tetragonal LaNiSi (I4$_1$md); DFT (LDA); formation energy -0.7 eV per atom
monoclinic W$_2$Ta$_3$ (C2/m); DFT-HSE06; wavenumber of the lowest-lying optical phonon at the Brillouin zone centre (negative if imaginary) 108.0 cm^-1
ZrCoNi4 (F-43m), at 2.5 GPa; DFT-HSE06 (remark: without LO-TO splitting); highest phonon wavenumber at q = 0 (without LO–TO splitting) 390 cm^-1
MgPbS2 (P63mc); r2SCAN+rVV10 (remark: without LO-TO splitting); highest phonon wavenumber at q = 0 (without LO–TO splitting) 401 cm^-1
hexagonal WC (P-6m2); GW (G0W0 from PBEsol); mean density of states in a window of roughly ±0.2 eV centred on E$_F$ 0.117 states/eV per atom
cubic TiV$_2$Ru (F$\bar{4}$3m), external pressure of 6 GPa; DFT-PBEsol (remark: without LO-TO splitting); highest phonon wavenumber at q = 0 (without LO–TO splitting) 301 cm^-1
rhombohedral TiMoC (R$\bar{3}$m); DFT-PBEsol; ρλ along the c-axis 23.87 10⁻¹⁶ Ω m²
RuPtO4 (Cmmm); HSEsol (remark: doubtful: the cells may be in different spin or electronic states, so their differences needn't come from the stated change); computed band gap E$_g$ 0.0 eV